Simulation summary

According to DFT (PBEsol), a neutral S vacancy (VS) in a sheet of Al2SeS (vs. pure elements, 36 atoms/cell) has an E_f of 3.64 eV.
According to PBE+D3(BJ), a neutral Bi-on-Se antisite defect (BiSe) (site 3 of 3) in nevskite (BiSe) (36-atom simulation cell, Bi-rich chemical potentials) (remark: doubtful) has an E_f of 0.18 eV.
At the PBE+D3(BJ) level, a neutral vanadium vacancy (Vac_V) in VMoS4 (P-3m1, #164) (vs. pure elements, 48 atoms/cell) shows an E_f of 5.34 eV.
According to DFT (LDA), a neutral Mo vacancy (VMo) in MoSi3C4 (P3m1, #156) (vs. pure elements, 32 atoms/cell) (remark: doubtful: it includes the strain energy of another functional's geometry) has an E_f of 3.19 eV.